Compound & Symmetry & Case & Functional & Result \\
\hline
Ag5Cd8 & I-43m & (110) surface & r2SCAN & hydrogen adsorption energy calculated with the r²SCAN functional 0.19 eV; sulfur adsorption energy calculated with the r²SCAN functional -1.09 eV; r2SCAN adsorption energy of H relative to that of S 1.28 eV \\
Ag3Hg2In3Te8 & P-4, tetragonal & neutral Hg vacancy & r2SCAN+rVV10 & total magnetic moment change ΔM upon vacancy formation 0.00 Bohr magnetons \\
CoIr2 & Immm & (013) surface & r2SCAN & work function 5.35 eV \\
Ca7Cu16CrS16 & C2/m, monoclinic & (111) slab & r2SCAN & surface energy per unit area 0.37 J/m2 \\